DFT results

Compound  Symmetry  Case  Theory  Remark  Result
initially unpassivated RuAl(110) with sulfur adsorbed to an areal density of 8.0 atoms/nm²  -  removal of one surface atom as Ru(g), 1.00 nm² surface cell  RPBE//r²SCAN+rVV10  not checked against measurements; an upper bound; r2SCAN+rVV10's magnetism here may be an artefact  removal energy of the most easily removed site found, with surface species providing any ligands 7.50 eV
polar o-Hf$_{0.75}$Zr$_{0.25}$O$_2$ with 12.5% of the cations replaced by Al and 3.12% of the O sites left vacant as compensation  -  no applied stress, random alloy modelled by one Hf$_{21}$Zr$_7$Al$_4$O$_{62}$ SQS, single-domain, axis convention: 1 the longest axis, 3 parallel to P on the fluorite-referenced branch  HSE06  not checked against measurements  d$_{33,f}$ with in-plane substrate clamping, along c -8.07 pm/V
amorphous InGaZnO4 of low density (5.53 g/cm³)  -  24 Zn atoms, defect-free, quenched sample 4  r2SCAN  not checked against measurements; a learned potential made the glass  site-averaged Zn 1s binding energy shift ΔE$_B$ neglecting final-state effects for the 22 atoms with a first coordination shell of 4 O, relative to the overall Zn average 0.04 eV
Al(CH$_3$)ClF* → Al(CH$_3$)F* + Cl* on Al/Rh-terminated RhAl(110)  -  -  rev-vdW-DF2  -  Al–Cl distance in the transition state, breaking bond 2.53 Å; TS imaginary mode frequency with a frozen slab (absolute value) 23 cm⁻¹; net Bader charge of the adsorbate at the transition state -0.27 e; zero-point energy contribution to the forward activation barrier -0.01 eV
gas-phase dissociation SnMe2I2 → SnMe2I + I  -  -  r²SCAN-D4//ωB97X-D3(BJ)  not checked against measurements  D_0 2.74 eV
isolated system of one neutral argon atom and one neutral copper atom  -  head-on approach along the lowest potential curve found, at the stated c.m. energy  scalar-relativistic LDA  not checked against measurements  minimum internuclear distance at a collision energy of 1000 eV 0.4998 Å; minimum internuclear distance at a collision energy of 3000 eV 0.3327 Å
Si–H bond-breaking reaction of the model silicon cluster SiH(SiH$_3$)$_2$-H with OH⁻ in water  -  microsolvated by 3 extra waters, 1 mol/L etchant, associative route  r²SCAN-D4/SMD//B3LYP-D4  this method missed its lab check  maximum Gibbs energy rise from the reactants or any minimum to a later transition state at 25 °C 63.6 kJ/mol; log10 k (Eyring, per bond, k in s⁻¹, 25 °C, 1 M etchant) 1.6
amorphous TiO$_2$ with 4.1×10¹⁴ OH/cm²  -  reaction O-H* + MoCl5 → O-MoCl4* + HCl at a full inhibitor layer of acetic acid (bound by AcOH + OH* → C2H3O2* + H2O; 4.1 per nm²), less one molecule per cell,, 1.46 nm² supercell  rev-vdW-DF2//r²SCAN+rVV10  not checked against measurements; one patch of a glass that a learned potential made  overall reaction energy, separated reactants to separated products -0.88 eV
gas-phase dissociative ionization e⁻ + YCl2(OEt) → YCl2 + OEt⁺ (rearranged) + 2 e⁻  -  -  PBE0-D3(BJ)//ωB97X-D3(BJ)  not checked against measurements  thermodynamic threshold (T = 0 K) 11.23 eV
wurtzite GaN  P63mc  vacancy of N next to interstitial H, net spin 1 μB at charge +1 and 0 μB at charge 0  r²SCAN + one-dimensional multiphonon theory with HSE06 coupling  one charge is never the lowest (negative U); such values missed their lab check badly, and real capture can be far faster  direct multiphonon-emission cross section for valence-band hole capture at room temperature, q = 0 4.7e-16 cm²
tetragonal (P42/nmc) HfO2 with Y on 12.5% of the cation sites and Nb on 12.5% of the cation sites  -  stress-free, one quasi-random Hf24Y4Nb4O64 cell  r2SCAN  the same calculation in r2SCAN+rVV10 missed its lab check  E − E_Pca2_1 8.9 meV per formula unit
SiI$_3$OC(CH$_3$)(CHC(CH$_3$)(O))* → acac* + SiI$_3$* on the Si-terminated CoSi$_2$(111) surface  -  acac: acetylacetonate  optB88-vdW//rev-vdW-DF2  the same calculation in rev-vdW-DF2 missed its lab check; only an estimate, as no saddle converged  apparent activation barrier, referenced to the gas-phase reactant -0.78 eV
bare tungsten(110)  -  reaction Hf(NMe2)4 → Hf(NMe2)3* + NMe2* (Hf(NMe2)4 = tetrakis(dimethylamido)hafnium) at a full inhibitor layer of hexanethiol (bound by HexSH → C6H13S* + ½ H2; 6.1 per nm²), supercell area 1.48 nm², p$_{gas}$ = 10 Pa  transition-state theory on rev-vdW-DF2//r²SCAN+rVV10  not checked against measurements; from a constrained structure, not a true saddle; the inhibitors move aside, over an unknown barrier; with estimated vibrations  log10 k$_{fwd}$ (k$_{fwd}$ in s⁻¹, adsorbed reactant) at 250 °C -118.6
Si(111) with every top Si atom bearing a single H  -  etch step H2O2(g) → H2O (near the surface, with no covalent bond to it) + O (on a further Si and a further H), with the surface's Si-H parted (the first reaction of H2O2 near the Si-H end group's bond of (*Si)3SiH), 1.15 nm² surface cell  r²SCAN+rVV10  this method missed its lab check on barriers; another bond may react more easily  reaction barrier with respect to the adsorbed reactant 0.89 eV; E$_{TS}$ relative to the separated reactants 0.71 eV; reverse activation barrier, E$_a$,rev 5.21 eV; overall activation energy, taken as the largest climb from any state to a later one 0.89 eV
amorphous indium gallium zinc oxide with an atomic ratio of In:Ga:Zn = 10:1:1  -  O atom (bonded to 2 In and 2 Zn at 1.89 to 2.23 Å), defect-free quenched configuration #3  LAK on r²SCAN geometries  such values missed their lab check; a learned potential made the glass  oxygen-17 quadrupolar coupling C_Q -1.05 MHz
free-standing (100) slab of cubic (Fm-3m) HfO$_2$ with 5 cation layers  -  no adsorbates, symmetry imposed  HSE06 on r²SCAN+rVV10 geometries  not checked against measurements  E$_{rel}$ of the parent crystal (reference: bulk monoclinic P21/c) 237.2 meV per cation